Simulation summary

orthorhombic Co4Hf3Ge2Si2 [Immm], neutral V_Ge center, 33-atom supercell, referenced to the pure elements / r2SCAN meta-GGA / formation enthalpy 2.95 eV
AuCuIn4 [P4/mmm], neutral Cu vacancy, 24-atom cell, from the pure elements / vdW-DF2 (remark: doubtful: it includes the strain energy of another functional's geometry) / formation enthalpy -0.23 eV